Computed values

Q: What does harmonic transition-state theory on r2SCAN+rVV10//rev-vdW-DF2 give for TiBr4(ads) + AlCl2(ads) → AlBrCl2(ads) + TiBr3(ads) on Al-terminated γ-TiAl(110) (remark: the same calculation in rev-vdW-DF2 missed its lab check on barriers; the slab's lower magnetic state isn't used)?
A: The log₁₀(k_1/s⁻¹), forward step, per site with θ = 1 for each adsorbed reactant, T = 200 °C is 8.4, the log₁₀(k_1/s⁻¹), forward step, per site with θ = 1 for each adsorbed reactant, T = 300 °C is 9.1 and the log₁₀(k_1/s⁻¹), forward step, per site with θ = 1 for each adsorbed reactant, T = 400 °C is 9.5.

Task: estimate the harmonic transition-state theory on RPBE//rev-vdW-DF2 result for the reaction N(CH3)3* → CH3N(CH2)CH3* + H* on Al/Co-terminated CoAl(110).
Answer: log10 of the rate constant of the forward reaction in s⁻¹ at 200 °C 5.2, log10 of the rate constant of the forward reaction in s⁻¹ at 300 °C 6.5, log10 of the rate constant of the forward reaction in s⁻¹ at 400 °C 7.4, log10 of the reverse rate coefficient in s⁻¹ per surface site at 300 °C, for unit coverages of the reacting species 4.6 and log10 of the reactive sticking coefficient at 300 °C -10.2

Q: What does harmonic transition-state theory on rev-vdW-DF2 give for the surface dissociation step CH3CH* + * → CH2CH* + H* on N/Ti-terminated TiN(100) (remark: this method missed its lab check on barriers)?
A: The log10 of the rate constant of the forward reaction in s⁻¹ at 200 °C is 1.2, the log10 of the rate constant of the forward reaction in s⁻¹ at 300 °C is 3.3, the log10 of the rate constant of the forward reaction in s⁻¹ at 400 °C is 4.8 and the log10 of the reverse rate coefficient in s⁻¹ per surface site at 300 °C, for unit coverages of the reacting species is 5.1.

Q: What does harmonic transition-state theory on r2SCAN+rVV10//rev-vdW-DF2 give for SiBrI3* dissociation to SiI3* + Br* over Si-terminated TiSi(210) (lattice constants b < c < a) (remark: the same calculation in rev-vdW-DF2 missed its lab check on barriers; an adsorbate has partly split; it probably has a faster way to split; no saddle was found on the path)?
A: The log10 of the rate constant of the forward reaction in s⁻¹ at 200 °C is 10.7, the log10 of the rate constant of the forward reaction in s⁻¹ at 300 °C is 11.2, the log10 of the rate constant of the forward reaction in s⁻¹ at 400 °C is 11.6 and the log10 of the reverse rate coefficient in s⁻¹ per surface site at 300 °C, for unit coverages of the reacting species is 5.4.